Calculated properties

## LaYO2Te (I4mm)
GGA-PBEsol results
lattice constant a: 3.983 Å
lattice constant c: 12.66 Å
density: 6.404 g/cm³
mean distance to the nearest neighbour: 2.505 Å

## Ta4Rh4Ga2BiSb (No. 82)
B3LYP results
calculated smallest direct gap: 1.685 eV
shear modulus (Hill average): 67.00 GPa
Young's modulus (Hill average): 176.8 GPa
elastic constant C11: 236.5 GPa
elastic constant C12: 128.8 GPa
elastic constant C13: 126.7 GPa

## RuPtCuAl (F-43m)
r²SCAN results
remark: without LO-TO splitting
top optical phonon: 307 cm-1

## Zr3RuZn2 (No. 123)
PBEsol+DMFT results
largest lasting moment of a d shell in the paramagnet: 0.102 μB
largest instantaneous moment of a d shell: 1.483 μB
mass enhancement of the quasiparticles: 1.058

## TeS2 (No. 43)
GGA-PBEsol results
volume: 26 Å³/atom

## NaC2O2 (No. 12)
GW (G0W0 from PBEsol) results
calculated smallest direct gap: 5.106 eV

## KZrF5 (Immm), -0.5% biaxial strain in the (001) plane
HSE results
calculated smallest direct gap: 8.319 eV

## LaAgCuGa3 (No. 187)
HSE results
remark: doubtful: it includes the strain energy of another functional's geometry
energy of formation: -0.4 eV/atom

## TiMoRu3Ir3 (No. 99)
r²SCAN results
volume: 14 Å³/atom

## Ba2NiAgN (No. 123)
SevenNet-0 (machine-learned potential) results
lowest optical phonon at the zone centre (negative if imaginary): 39.77 cm⁻¹

## A15 V3Ir, +2.25% shear strain between [001] and [110]
rev-vdW-DF2 results
density of states within about 0.2 eV of the Fermi level: 0.671 states/eV per atom
energy relative to the unstrained cell: 2.173 meV/atom
shear stress: 2.318 GPa

## SrHg2Sn2 (I4/mmm)
r²SCAN results
remark: without LO-TO splitting
top optical phonon: 139 cm-1

## NbNO (No. 109)
HSE results
remark: doubtful: it includes the strain energy of another functional's geometry
energy of formation: -1.8 eV/atom

## InAl3P4 (Amm2)
r²SCAN results
volume: 22 Å³/atom

## WCu2In (P4/mmm), on the lattice of WIr2In
OFR2 results
density of states within about 0.2 eV of the Fermi level: 0.406 states/eV per atom
mean Fermi velocity: 5.447 10⁵ m/s

## Cs3PS3 (R3m)
TPSS results
hole mass (harmonic mean over directions): 2.368 m_e